| compound | symmetry | case | functional | result |
|---|---|---|---|---|
| VTi2O5 | Cmcm | - | HSE | calculated bandgap 0.00 eV |
| La7Ir5In6Ge3 | P-6 | - | r²SCAN | number of electrons in occupied 5d states per La atom 2.1; mean energy of the filled lanthanum 5d states measured from the Fermi level -2.38 eV; number of electrons in occupied 4f states per La atom 0.2; mean energy of the filled lanthanum 4f states measured from the Fermi level -1.56 eV; number of electrons in occupied 5d states per Ir atom 8.1; mean energy of the filled iridium 5d states measured from the Fermi level -2.38 eV |
| Sr2Cu4BiSb3 | P-4m2 | - | r²SCAN | position of the reflectivity dip 670 nm; dip reflectivity R_dip 30 % |
| PtSr3LiO6 | R-3c | - | r²SCAN | site-resolved magnetic moment (Pt) 0.32 μ_B; site-resolved magnetic moment (O) 0.09 μ_B |
| Fe11CrY | Imm2 | - | r²SCAN | bulk modulus K 136 GPa |
| SrSbS2F | P-1 | - | r²SCAN+rVV10 | C45 -1.2 GPa; C46 1.1 GPa; C56 0.3 GPa |
| C22H27Cl2NPb | C2 | - | r²SCAN+rVV10 | average QTAIM charge of N -1.06 e; average QTAIM charge of H 0.07 e; average QTAIM charge of Pb 1.35 e; average QTAIM charge of C -0.04 e; average QTAIM charge of Cl -0.73 e |
| Ba(C2H2O4)(C2O4)·2H2O | C2/c | - | r²SCAN+rVV10 shifted to the HSE06 gap | index of refraction for b-polarized light (589 nm) 1.57; RI at 589 nm (vibration direction 13° from a) 1.61; n at 589 nm along the indicatrix axis 40° from the crystallographic c axis 1.72 |
| Pt5ZnTe | P4/mmm | - | r²SCAN | calculated band gap with SOC 0.00 eV |
| RuRb2Br4F2 | C2/m | Mössbauer hyperfine parameters of 99Ru | r²SCAN+rVV10 | δ(Ru) relative to metallic Ru -0.35 mm/s; Ru quadrupole coupling constant 1.08 mm/s; electric field gradient Vzz at Ru 13.9 ×10²¹ V/m²; electric field gradient asymmetry η at the ruthenium nucleus 0.00 |
| Ir6RuW | P4/mmm | - | r²SCAN | CIELAB lightness L* 86; CIE 1976 a* coordinate 0.00; CIELAB b* (+ yellow, − blue) 0.00; C* (CIELAB color) 0.00 |
| Ru5Y2GeSi2 | P4/mbm | Mössbauer hyperfine parameters of 99Ru | r²SCAN | mean IS (vs. metallic Ru) -0.44 mm/s |